A complex of substitutional fluorine on the oxygen site and substitutional magnesium on the titanium site in antiferrodistortive strontium titanium trioxide (charge 0, spin 1/2, on the O site with 4 Sr and 2 Ti at a mean 2.49 Å, about C1 symmetry, nucleus: Mg with 5 O at 1.99 to 2.04 Å and 1 F at 2.02 Å, part of the defect, 2.04 Å from the atom with the most spin) was studied in DD-PBE0 on HSE06 geometries (remark: this charge is never the stable one; some of the distortion may be the host's own; the isotropic part lacks core polarization), where its isotropic part of the ²⁵Mg hyperfine tensor equals 2.11 MHz and its anisotropic ²⁵Mg hyperfine coupling constant b (A∥ = a + 2b) equals -0.24 MHz.

Within r²SCAN on HSE06 geometries, substitutional iron on the magnesium site in MgO (magnesium monoxide) (charge -1, spin 3/2, about D2h symmetry, nucleus: Mg with 6 O at 2.01 to 2.11 Å, 4.23 Å from the atom with the most spin, mean of 2 alike) (remark: the isotropic part lacks core polarization) is found to have an isotropic part of the ²⁵Mg hyperfine tensor of -0.71 MHz and an anisotropic ²⁵Mg hyperfine coupling constant b (A∥ = a + 2b) of -0.10 MHz.

Within PBEsol on HSE06 geometries, a complex of substitutional germanium and substitutional magnesium in cubic diamond (carbon) (charge -1, spin 1/2, about Cs symmetry, nucleus: Mg with 9 C at 1.81 to 2.22 Å and 1 Ge at 2.25 Å, part of the defect, 1.81 Å from the atom with the most spin) (remark: the isotropic part lacks core polarization) is found to have an isotropic part of the ²⁵Mg hyperfine tensor of 2.23 MHz and an anisotropic ²⁵Mg hyperfine coupling constant b (A∥ = a + 2b) of -1.68 MHz.